Formula, Symmetry, Case, Theory, Remark, Result
amorphous carbon-doped silicon oxide (SiCOH) with a methyl/Si molar ratio of two thirds (represented by Si27C18O45H54), -, "reaction Si-O + H2 → Si-H + H-O of one molecule with one Si-O bond, one typical bond, r = 1.61 Å, θ(Si–O–Si) = 145°, nearest neighbors of attacked Si: 4 O, of leaving O: 2 Si", rev-vdW-DF2 on r2SCAN+rVV10 geometries, "barely checked against measurements; the glass is a bond-switching model; probably about 0.2 eV too low, to judge by coupled cluster on molecules", ETS (vs. free gas + empty glass) 2.59 eV; activation energy Ea from the lowest-energy pre-reaction state at the bond 2.71 eV
otherwise H-covered 4H-SiC(0001) with bilayer steps, -, "reaction SiH2(g) → SiH2* (addition to dangling bonds; the Si atom bridges the two sites) at an atom of a step's edge and the lower terrace's nearest (bare C and bare Si), 2.62 nm² cell", r2SCAN+rVV10, -, formed Si-C bond length in the final state (FS) 1.94 Å; interatomic distance of the newly created Si-Si bond in the reaction product 2.50 Å
interstitial O in amorphous InGaZnO4, -, "at a site where it rests at charge 0 as a peroxide ion, with O bonded to Zn at 1.97 Å, Zn at 2.02 Å, In at 2.52 Å, and O bonded to Ga at 1.92 Å, In at 2.23 Å", hybrid DFT (HSE06), "a learned potential made the glass; not checked against measurements, and a related check on crystals missed; one site in one model", (0/2−) defect level above the top of the valence band 1.67 eV
Ru(0001) (clean surface), -, "bis(ethylcyclopentadienyl)ruthenium adsorbed on a full inhibitor layer of methanethiol (bound by MeSH → CH3S* + ½ H2; 6.3 per nm²), 1.57 nm² periodic slab, gas held at 10 Pa", transition-state theory on optB88-vdW//r2SCAN+rVV10, not checked against measurements; with estimated vibrations, "common logarithm of the fraction of sites occupied by the intact molecule at equilibrium at 250 °C, disregarding reactions -8.6"
CH3C(CH)CH2 adsorbate on Mo(321), -, -, rev-vdW-DF2, this method missed its lab check, formation energy referenced to gas-phase CH4 and H2 1.94 eV
clean (100)-oriented TiN surface, -, "reaction [C2F3O2]* + Ru(EtCp)2 → EtCp* + [C2F3O2]Ru(EtCp)* (Ru(EtCp)2 = bis(ethylcyclopentadienyl)ruthenium) at a full inhibitor layer of CF3COOH (bound by CF3COOH → C2O2F3* + ½ H2; 5.6 per nm²), less one molecule per cell,, 1.78 nm² surface unit cell", optB88-vdW//r2SCAN+rVV10, "not checked against measurements; a lower path may exist; from a constrained structure, not a true saddle", TS energy relative to separated reactants 4.35 eV; activation barrier from the adsorbed state 5.24 eV
Zn, "P6_3/mmc, No. 194", "(10-10) surface plane, slab thickness 15.8 Å, relaxed 1×1 surface cell, interlayer spacing at the cut 1.51 Å, Zn at a depth of 2.19 Å from the outermost atom", DFT (r2SCAN), may depend on the slab's thickness, outward displacement from the ideal bulk position -0.16 Å; displacement parallel to the surface from the ideal bulk site 0.34 Å; partial charge from Bader analysis -0.03 e; d_min(Zn-Zn) 2.566 Å
diamond cubic Si, "Fd-3m, No. 227", "C–N defect pair (C_Si–N_i), charge 0, C1 symmetry, local vibrational mode: the 5th highest of 5", DFT (r2SCAN), -, harmonic vibrational frequency 591 cm⁻¹; vibrational frequency in the harmonic approximation with the defect's C labelled as ¹³C rather than ¹²C 574 cm⁻¹; harmonic frequency with one ²⁸Si atom 2.00 Å from the defect's C replaced by ³⁰Si 589 cm⁻¹